Compound  Symmetry  Case  Method  Formation energy [eV]
PbCdBr2I2  C2/m  neutral Br-on-I antisite, 36-atom cell, from the pure elements  r²SCAN+D3(BJ)  -0.37